compound, system, method, remark, result
pristine W(110), "reaction HfCp(OMe)3 → C8H13HfO3* + H* (by C-H scission; HfCp(OMe)3 = (cyclopentadienyl)trimethoxohafnium) at a full inhibitor layer of aniline (bound by aniline → C6H6N* + ½ H2; 2.7 per nm²), 1.48 nm² cell, gas at 10 Pa", transition-state theory on optB88-vdW//r2SCAN+rVV10, not checked against measurements; with estimated vibrations, "log k (base 10, k in s⁻¹) for the surface reaction from the adsorbed state at 250 °C -3.3"
amorphous HfO2 with 6.7 OH per 100 Å² of surface, "reaction O-H* + GaCl3 → O-GaCl2* + HCl at a full inhibitor layer of aniline (bound by aniline + OH* → C6H6N* + H2O; 4.2 per nm²), less one molecule per cell,, 1.19 nm² cell, gas at 10 Pa", transition-state theory on ωB97M-V//r2SCAN+rVV10, not checked against measurements; one patch of a glass that a learned potential made; with estimated vibrations, "log10 of net reaction events per site per second at 150 °C, disregarding competing reactions 4.3; log10 of net reaction events per site per second at 250 °C, disregarding competing reactions 4.2; log10 of net reaction events per site per second at 350 °C, disregarding competing reactions 4.1"
bare TiN(100) slab, "reaction NiCp2 → C10H9Ni* + H* (by C-H scission, with the H going to the surface's N; NiCp2 = bis(cyclopentadienyl)nickel), 1.16 nm² cell, gas at 10 Pa", transition-state theory on rev-vdW-DF2//r2SCAN+rVV10, "this method missed its lab check on sticking probabilities; a higher saddle may lie on the way; a lower path may exist; the adsorbed molecule has a nearly broken bond; the product can fall back, so it assumes a further step that takes 1 s; with estimated vibrations", "log10 of net reaction events per site per second at 150 °C, disregarding competing reactions -10.4; log10 of net reaction events per site per second at 250 °C, disregarding competing reactions -8.4; log10 of net reaction events per site per second at 350 °C, disregarding competing reactions -7.1; log10 of net reaction events per site per second at 450 °C, disregarding competing reactions -6.2"
"amorphous SiO2 (4.1 OH per nm²) after chemisorption of Mo(PhEt)2 as O-Mo(PhEt)(PhEt·H)* at O-H* sites, with no ligand released", "reaction Mo(PhEt)(PhEt·H)* + H2 → MoH(PhEt)* + PhEt·H2, 1.45 nm² cell, gas at 10 Pa", transition-state theory on ωB97M-V//r2SCAN+rVV10, not checked against measurements; a lower path may exist; one patch of a glass that a learned potential made; the precursor's own reaction is doubtful; the slab has a lower form, "log10 of net reaction events per site per second at 150 °C, disregarding competing reactions -12.1"
pristine Ru(0001), "tricarbonyl(trimethylenemethane)ruthenium adsorbed on a full inhibitor layer of benzenethiol (bound by PhSH → C6H5S* + ½ H2; 1.9 per nm²), less one molecule per cell,, 1.57 nm² cell", optB88-vdW//r2SCAN+rVV10, not checked against measurements, "adsorption energy for molecular (undissociated) adsorption, negative if favorable -2.97 eV"